Task: estimate the PBE+D3(BJ) result for monoclinic SbB7N8 (Cm, monoclinic) (+0.75% uniaxial deformation along [010]).
Answer: longest B bond length in the first coordination shell 1.480 Å

Task: estimate the r2SCAN+rVV10 result for trigonal Ge2As2Te5 (P-3m1, trigonal) (under biaxial strain of -1.2% in the (0001) plane).
Answer: electron band mass 0.07 m₀

Task: estimate the LDA result for CrNbCN (R3m) (remark: doubtful: it includes the strain energy of another functional's geometry).
Answer: heat of formation -0.65 eV per atom

Q: What does SevenNet-l3i5 (machine-learned potential) give for trigonal indium gallium aluminum phosphide In2Ga3AlP6 (P3m1, trigonal)?
A: The compression modulus is 63 GPa.